Zr$_{6}$Co$_{2}$Ni (space group Immm, orthorhombic) by DFT (r2SCAN) → net spin moment 0.10 Bohr magnetons per atom